{"formula": "a-Al2O3 slab with 7.2 surface OH per nm²", "case": "reaction O-H* + AlMe2(OiPr) → O-AlMe(OiPr)* + CH4 (AlMe2(OiPr) = isopropoxodimethylaluminium) at a full inhibitor layer of acetic acid (bound by AcOH + OH* → C2H3O2* + H2O; 5.4 per nm²), less one molecule per cell,, surface cell area 1.11 nm², p = 10 Pa", "xc": "transition-state theory on rev-vdW-DF2//r2SCAN+rVV10", "remark": "not checked against measurements; one patch of a glass that a learned potential made; the reference layer relaxed to a lower form; the slab has a lower form; with estimated vibrations", "log10 of the net rate per site in s⁻¹ at 150 °C, ignoring competing reactions": -6.7, "log10 of the net rate per site in s⁻¹ at 250 °C, ignoring competing reactions": -6.1, "log10 of the net rate per site in s⁻¹ at 350 °C, ignoring competing reactions": -5.7}
{"formula": "zincblende BP", "sg": "#216", "case": "interstitial Al, [defect] = 1×10²⁰ cm⁻³, q = +3, ignoring scattering from mobile carriers", "xc": "PBEsol (partly with r2SCAN force constants) + T-matrix and Boltzmann transport", "remark": "the same calculation in r2SCAN missed its lab check on dopants that give free carriers; from a small supercell, whose images affect the defect strongly", "phonon thermal conductivity at 300 K with mean free paths limited to 20 nm by boundary scattering [W/m-K]": 25.1, "phonon thermal conductivity at 300 K with mean free paths limited to 100 nm by boundary scattering [W/m-K]": 57.1, "phonon thermal conductivity at 300 K with mean free paths limited to 1000 nm by boundary scattering [W/m-K]": 123}
{"formula": "orthorhombic Hf0.5Zr0.5O2(100) on amorphous SiO2", "case": "O atom (bonded to 2 Hf at 1.99 to 2.54 Å and 1 Zr at 2.04 Å; 2.7 Å from the defect's centre; 3.1 Å into the orthorhombic Hf0.5Zr0.5O2 from the interface) at an O vacancy (charge -2; 5.7 Å into the orthorhombic Hf0.5Zr0.5O2 from the interface) in a stack", "xc": "PBEsol ΔSCF on HSE06 geometries", "remark": "atoms' shifts narrowly missed their lab check; one small model of the interface; the alloy is an ordered stand-in", "core-level O 1s binding-energy shift (relative to the mean line inside the orthorhombic Hf0.5Zr0.5O2 without the defect) [eV]": -0.84, "initial-state part of the O 1s shift (relative to the mean line inside the orthorhombic Hf0.5Zr0.5O2 without the defect) [eV]": -0.61, "core-hole screening contribution to the O 1s BE shift, referenced to the average over interior sites of defect-free o-Hf0.5Zr0.5O2 [eV]": -0.23}
{"formula": "amorphous indium gallium zinc oxide with an atomic ratio of In:Ga:Zn = 2:1:2", "case": "O atom (bonded to 2 In and 2 Zn; 2.86 Å from the defect) at an O vacancy holding one H (charge +1; as H on metal; the missing O was bonded to 3 In and 1 Ga; nearest metals Ga at 1.9 Å, In at 2.2 Å, In at 2.4 Å, In at 2.5 Å and Ga at 3.4 Å)", "xc": "r2SCAN", "remark": "not checked against measurements; a learned potential made the glass; without the cell's charged background, about 0.2 eV higher per unit of positive charge; with the core hole its sign may differ", "O 1s binding energy shift without final-state effects, relative to the O average in the defect-free film [eV]": 0.34, "initial-state O 1s core-level binding energy shift relative to the same atom in the defect-free structure [eV]": 0.06}
{"formula": "zincblende Si0.5Ge0.5", "case": "interstitial Mn, ordered-alloy cell, N↑ − N↓ equivalent to 4 μB with defect charge +1 and 3 μB with defect charge 0", "xc": "DD-r2SCAN", "remark": "the spin is unsure; such barriers missed their lab check, and real ones can be far lower", "Marcus-theory energy barrier to electron capture, initial charge +1 [eV]": 0.10, "Marcus barrier for hole capture in charge state 0 [eV]": 1.34}
{"formula": "HfZrO4", "sg": "Pc", "case": "Y on Hf's site, net spin 2 μB at charge +1 and 1 μB at charge 0, in a metastable form at charge 0", "xc": "HISS + one-dimensional multiphonon theory with HSE06 coupling", "remark": "the same atoms are lower as another defect; the carrier changes its orbital on the way; the host also self-traps holes; from an extrapolated curve; near or past the s-wave limit, so it only shows fast capture; such values missed their lab check badly, and real capture can be far faster", "hole-capture cross section of the 0 charge state at 300 K, direct multiphonon process [cm²]": 2.4e-14}
{"formula": "HfO2:Y,Ce (antipolar Pbca, Y = 12.5% of cations, Ce = 6.25% of cations, compensating V_O = 3.12% of O sites)", "case": "unstressed, disorder represented by a single Hf26Y4Ce2O62 quasirandom cell", "xc": "r2SCAN+rVV10", "remark": "not checked against measurements; the polar phase is strongly distorted", "energy difference from the polar Pca2_1 phase, E − E(Pca2_1) [meV per formula unit]": -5.4}
{"formula": "wurtzite AlN alloyed with Be and Ti at 16.7% and 16.7% of the cation sites, respectively", "case": "single-domain, fully relaxed Al32Be8Ti8N48 supercell, one special quasi-random structure", "xc": "HSE06", "remark": "not checked against measurements", "stiffness tensor element c11 [GPa]": 352, "stiffness tensor element c12 [GPa]": 140, "stiffness tensor element c13 [GPa]": 125, "stiffness tensor element c33 [GPa]": 264, "stiffness tensor element c44 [GPa]": 114}
{"formula": "the reaction AlH2* + NiCl2* → AlH2Cl* + NiCl* on Al/Ni-terminated NiAl(110)", "xc": "harmonic transition-state theory on optB88-vdW//rev-vdW-DF2", "remark": "the same calculation in rev-vdW-DF2 missed its lab check on barriers; the saddle is only one stage's, and another may be higher; DFT didn't follow the whole path", "lg(kf/s⁻¹) at 200 °C, site-normalised, unit coverages": 10.9, "lg(kf/s⁻¹) at 300 °C, site-normalised, unit coverages": 11.2, "lg(kf/s⁻¹) at 400 °C, site-normalised, unit coverages": 11.4, "log10 of the site-normalized backward rate constant in s⁻¹ at unit coverages, 300 °C": 8.5}
{"formula": "first reaction intermediate formed when the HF2⁻ ion cleaves the Si-Ge bond of SiH(GeH3)2-GeH3 (a model cluster for SiGe) in aqueous solution", "case": "3 further explicit waters, etchant at 1 mol/L, associative path; at this point: adduct", "xc": "ωB97M-V/SMD//B3LYP-D4", "bond order (Wiberg) of the Si–Ge linkage to the departing fragment": 0.96, "central Si atomic charge (IAO) [e]": 0.49, "q_IAO(leaving Ge) [e]": 0.18, "Wiberg bond order (WBO) of the new silicon–fluorine bond": 0.30}
{"formula": "(001)-oriented polar orthorhombic Hf0.5Zr0.5O2 (space group Pca2_1) between short-circuited nitrogen-terminated WN(0001) electrodes", "case": "tFE = 8 cation layers, ordered alloy, WN (NiAs type) strained to match the FE, single domain, abrupt electrode/FE interfaces, P = 0 for cubic fluorite", "xc": "PBEsol with a finer k-mesh on r2SCAN+rVV10 geometries", "remark": "the same calculation in HSE06 missed its lab check; the electrode is strained by up to 7.2%; the relaxation didn't fully converge; an electrode reconstructed", "Φn (P pointing away from the interface) [eV]": 1.16, "electron barrier Φe at the interface with positive bound polarization charge [eV]": 2.48, "hole barrier Φh at the interface with negative bound polarization charge [eV]": 2.93, "hole barrier Φh at the interface with positive bound polarization charge [eV]": 1.60}
{"formula": "Cl⁻ + TaH2Cl dissociation channel of isolated TaH2Cl2⁻", "xc": "ωB97M-V//ωB97X-D3(BJ)", "remark": "not checked against measurements", "dissociation energy at 0 K [eV]": 2.88}
{"formula": "dissociation of adsorbed Al(CH3)2BrCl into Al(CH3)2Cl* and Br* on Al-terminated Al3Ta(110)", "xc": "rev-vdW-DF2", "Al-Br separation at the saddle point for the dissociating bond [Å]": 2.85, "transition-state imaginary-mode wavenumber with immobile slab atoms, sign dropped [1/cm]": 58, "Bader charge on the adsorbate in the transition state (net) [e]": -0.96, "ZPE(TS) − ZPE(reactant state) [eV]": -0.01}
{"formula": "an adlayer of chd on Ir(211)", "case": "1.82 nm² cell, chd: 1,3-cyclohexadiene", "xc": "r2SCAN+rVV10//rev-vdW-DF2", "remark": "not checked against measurements", "adsorption energy per adsorbate averaged over the adlayer, 3.8 per square nanometre, negative if bound [eV]": -2.05}
{"formula": "SiH2 adsorbed on hydroxylated monoclinic HfO2(-111), with 2.3 terminal OH and 2.3 bridging OH per nm²", "case": "coverage 0.76 per nm², intact", "xc": "r2SCAN+rVV10", "E_def(surface) [eV]": 0.91, "molecular deformation energy on adsorption [eV]": 0.10, "interaction energy (E_int) of the distorted fragments, adsorbate and surface [eV]": -3.66, "ΔEc,nl on adsorption (nonlocal dispersion term) [eV]": -0.18, "ΔZPE of adsorption [eV]": 0.17, "ω_max of the adsorbate (harmonic) [1/cm]": 2123}
{"formula": "α-cristobalite SiO2(101) with 4.9 F per nm², after adsorbing 3.7 HF per nm²", "case": "removal of one surface atom as SiF4(g), 1.63 nm² cell", "xc": "rev-vdW-DF2//r2SCAN+rVV10", "remark": "not checked against measurements; a rebuilt layer, which a real surface needn't reach; an upper bound", "removal energy at the easiest site found, with any ligands taken from the surface [eV]": 2.01}
{"formula": "Os", "sg": "#194", "case": "suspended 0.64 nm diameter [0001]-oriented nanowire, periodic cell containing 10 atoms", "xc": "RPBE on rescaled r2SCAN geometries", "remark": "this method missed its lab check on elements' work functions", "WF [eV]": 4.56}
{"formula": "extra potassium atom in porous organosilicate glass (SiCOH) with a 2:3 methyl-to-Si ratio", "case": "averaged over the lowest-energy site in each cell", "xc": "r2SCAN+rVV10 on r2SCAN geometries", "remark": "not checked against measurements; the glass is a bond-switching model; charge or spin leaves the guest in some cells", "(+/0) defect level above the top of the valence band [eV]": 5.30}
{"formula": "water attack facilitated by H3PO4(aq) on the SiN_x model cluster Si(NHSiH3)2F-NHSiH3 with rupture of the Si–N bond", "case": "3 additional explicit H₂O, etchant at 1 mol L⁻¹, associative reaction path", "xc": "ωB97M-V/SMD//B3LYP-D4", "remark": "this method missed its lab check; the vibrations don't confirm a saddle", "electronic energy of TS1 (Si–O bond formation) relative to the isolated reactants [kJ/mol]": -24.7}
{"formula": "antipolar Pbca phase of HfO2 with 6.25% Ti substitution on the cation sublattice", "case": "in-plane cell vectors of the polar phase's (111) plane scaled by +1% biaxial strain, own orientation of lowest energy, one special quasi-random Hf30Ti2O64 cell", "xc": "r2SCAN", "remark": "not checked against measurements", "relative energy (polar Pca2_1 film = 0) [meV per formula unit]": -2.6}
{"formula": "RuAl", "sg": "#221", "case": "S diffusing interstitially, at 1 bar S2, assuming a dilute solution and no compound formation", "xc": "r2SCAN + harmonic transition-state theory", "remark": "not checked against measurements", "base-10 logarithm of the permeability in atoms per meter per second at 100 °C": -27.5, "base-10 logarithm of the permeability in atoms per meter per second at 400 °C": -7.3, "base-10 logarithm of the permeability in atoms per meter per second at 800 °C": 2.2}
{"formula": "reaction of Ge(OH)3-OH with HCl in water that breaks the Ge-O bond", "case": "3 additional explicit water molecules, 1 M preassociated etchant, associative pathway", "xc": "ωB97M-V/SMD//B3LYP-D4", "remark": "this method missed its lab check", "effective activation Gibbs energy at 25 °C (maximum rise above the lowest preceding minimum, reactants included) [kJ/mol]": 25.0, "log10 of the per-bond transition state theory rate in s⁻¹ at 25 °C with 1 M preformed etchant complex": 8.4}
{"formula": "elementary step cyclo[CH2CH2CH2CHCHCH]* → 1,3-CHD* + H* over Mo(111)", "case": "chd: 1,3-cyclohexadiene", "xc": "harmonic transition-state theory on optB88-vdW//rev-vdW-DF2", "remark": "the same calculation in rev-vdW-DF2 missed its lab check on barriers", "200 °C forward rate constant, log10(k/s⁻¹)": 11.5, "300 °C forward rate constant, log10(k/s⁻¹)": 11.8, "400 °C forward rate constant, log10(k/s⁻¹)": 12.0, "log10 of the site-normalized backward rate constant in s⁻¹ at unit coverages, 300 °C": 7.2}
{"formula": "a-In-Zn-O (In:Zn = 2:1) containing an H_i defect", "case": "averaged across sites, EF at the CBM, relative to half the H2 energy", "xc": "r2SCAN", "remark": "a learned potential made the glass; not checked against measurements", "E_form, charge state +1 [eV]": -1.38}